## thermal ALD of Mo on Mo(110) from MoBr4, then NH3, then H2, doses: 10 Pa for 2 s then 100 Pa for 10 s then 100 Pa for 10 s, with 5 s purges
a mean-field microkinetic model on RPBE//rev-vdW-DF2 (worse than guessing on published processes) results
remark: this model missed its lab check; no growth of Mo; that may be false, as this functional puts deposition too far uphill
net number of Mo atoms deposited per unit area per cycle at 100 °C: 0.00 atoms/nm²
net number of Mo atoms deposited per unit area per cycle at 200 °C: 0.00 atoms/nm²
net number of Mo atoms deposited per unit area per cycle at 300 °C: 0.00 atoms/nm²